Simulation summary

Within r2SCAN, V₂WSi₂ [P4/mbm, no. 127] is found to have a states at the Fermi level of 0.69 per eV per atom.